Simulation summary

We ran DD-PBE0 on HSE06 geometries on Ta on Hf's site in HfO2 (space group Pca21) (charge -1, spin 1, about C1 symmetry, nucleus: O with 3 Hf at 2.14 to 2.20 Å and 1 Ta at 2.17 Å, 2.17 Å from the atom with the most spin) (remark: the electron may be partly the host's own) and found that its isotropic ¹⁷O hyperfine coupling a is 1.54 MHz, its axial ¹⁷O hyperfine coupling b (A∥ = a + 2b) is 1.39 MHz, its quadrupole coupling eQVzz/h of ¹⁷O is -1.05 MHz and its net spin on the atom (in its Voronoi cell) is 0.062 electrons. When Cl on O's site next to interstitial O in alpha-Al2O3 (space group R-3c) (charge 0, spin 1/2, about C1 symmetry, nucleus: O with 4 Al at 1.78 to 2.03 Å, 2.2 Å from the atom with the most spin) is calculated with PBEsol on HSE06 geometries (remark: this charge is never the stable one), the isotropic ¹⁷O hyperfine coupling a is -24.0 MHz, the axial ¹⁷O hyperfine coupling b (A∥ = a + 2b) is -7.07 MHz, the quadrupole coupling eQVzz/h of ¹⁷O is 1.73 MHz and the net spin on the atom (in its Voronoi cell) is 0.041 electrons.